First-principles data

According to HSE06, Hf2TiO6 (Immm) has a calculated bandgap of 3.17 eV. According to SevenNet-0+D3(BJ) (machine-learned potential), Si2P2O (Cmc2_1, #36) has an enthalpy of formation of -0.75 eV atom⁻¹. At the r2SCAN level, MgHgS2 (R3m, #160) (biaxially strained by -1.5% in the (0001) plane) shows a volume of 23.9 Å^3/atom. At the PBE level, Sr2HfRuO6 (I4/m, #87) (biaxially strained by +2% in the (100) plane) shows a volume of 13.4 Å^3/atom. At the Stillinger-Weber (force field) level, Zn8S5Se3 (P3m1, #156) shows a wavenumber of the lowest-lying optical phonon at the Brillouin zone centre (negative if imaginary) of 31.64 cm-1. At the PBE level, Lu2IrNi (Fm-3m, #225) (cell parameters taken from Dy2IrNi) shows a total magnetic moment per atom of 0.00 μ_B/atom. At the SCAN level, GeSn5N8 (F-43m, #216) (ε_[001] = -1.5%, uniaxial) shows an energy relative to the unstrained structure of 2.101 meV per atom and an axial stress under uniaxial loading (tensile positive) of -3.364 GPa. According to PET-OMat-S (machine-learned potential), Hf3W3CN5 (P3m1, #156) has an isotropic shear modulus μ (Hill approximation) of 118.8 GPa, a VRH Young's modulus of 313.9 GPa, an elastic modulus C11 of 423.5 GPa, an elastic modulus C12 of 217.4 GPa, an elastic modulus C13 of 231.2 GPa and an elastic modulus C33 of 430.8 GPa. According to PBE, CoNiCu (P3m1, #156) has a cell length a of 2.504 angstrom, a c of 6.207 angstrom, a calculated density of 8.930 g/cc, a ⟨dNN⟩ of 2.473 angstrom, a minimum first-shell distance around Cu of 2.504 angstrom and a longest center-to-vertex distance in the Cu coordination polyhedron of 2.562 angstrom. At the LDA level, rock-salt NaF (Fm-3m) shows a calculated bandgap of 6.34 eV. Measurements on it find a band gap of 11.5 eV (approximate value). At the PET-MAD-S 1.6 (machine-learned potential) level, W2TiGeSi5 (I4mm) (+3% biaxial strain in the (001) plane, other dimensions held) shows an energy relative to the unstrained structure of 29.87 meV per atom and an average in-plane normal stress (+ tensile, − compressive) of 10.79 GPa. According to PBE, inverse spinel magnesium orthostannate (Imma, #74) (shear strain of +3% between the [010] and [001] directions) has a calculated bandgap of 2.54 eV. According to PET-MAD-S 1.6 (machine-learned potential), Ta3Ru5B2 (P4/mbm) (-3.6% uniaxial strain along [110], other dimensions held) has an energy relative to the unstrained structure of 24.83 meV per atom and an axial stress under uniaxial loading (tensile positive) of -17.24 GPa. At the PBE level, Pb5SnS4Se2 (C2/m, #12) (ε_[010] = -1.5%, uniaxial) shows a volume of 27.6 Å^3/atom. At the PET-OMat-S (machine-learned potential) level, chalcopyrite CuInSe2 (I-42d) (-1% biaxial strain in the (001) plane) shows an energy relative to the unstrained structure of 0.880 meV per atom and an average in-plane normal stress (+ tensile, − compressive) of -0.564 GPa. According to MACE-MPA-0 (machine-learned potential), InAsO4 (P3121) has a wavenumber of the lowest-lying optical phonon at the Brillouin zone centre (negative if imaginary) of 30.26 cm-1. According to PBEsol, BaAl2B2O7 (R32, #155) (biaxially strained by -1.5% in the (0001) plane) has an out-of-plane strain ε⊥ for the (0001) orientation of 1.819 %. At the PET-OMAD-S (machine-learned potential) level, KSn2Cl5 (I4/mcm, #140) shows a volume of 26.5 Å^3/atom. According to PBEsol, Ti4FeS8 (C2/m) has a density of electronic states g(E) within roughly 0.4 eV on either side of the Fermi level of 0.471 states/eV per atom. According to PBE, Ga5P3As2 (R3m, #160) has a hole effective mass (harmonic mean over directions) of 0.136 mₑ, an isotropic shear modulus μ (Hill approximation) of 46.77 GPa, a VRH Young's modulus of 114.7 GPa, an elastic modulus C11 of 139.7 GPa and an elastic modulus C12 of 39.08 GPa. At the LDA level, LiBiSe3 (R-3c, #167) shows a density of electronic states g(E) within roughly 0.2 eV on either side of the Fermi level of 0.609 states/eV per atom. At the r2SCAN level, CuCoPtNi (Pmmm, #47) (biaxially strained by +1.5% in the (100) plane) shows a calculated bandgap of 0.00 eV. According to PBE+D3(BJ), VHfTaSe6 (P3m1, #156) (biaxially strained by +1.5% in the (0001) plane) has a density of electronic states g(E) within roughly 0.2 eV on either side of the Fermi level of 0.459 states/eV per atom, a spin polarization near the Fermi level of 39.21 %, a largest single-site spin moment (m_max) of 1.230 μB, an energy relative to the unstrained structure of 3.953 meV per atom and an average in-plane normal stress (+ tensile, − compressive) of 1.960 GPa. At the r²SCAN+D3(BJ) level, Sb (Pm-3m) shows an average band velocity magnitude at EF of 16.74 10⁵ m/s.